Formula  Case  Method  Remark  Energy change on moving the solute from a substitutional site in bulk Ru to the segregation site [eV]
In solute at the (20-21)[1-210] symmetrical tilt grain boundary in hcp Ru  substitutional at the most open Ru site, one solute per 0.72 nm²  r²SCAN  this method missed its lab check  -1.14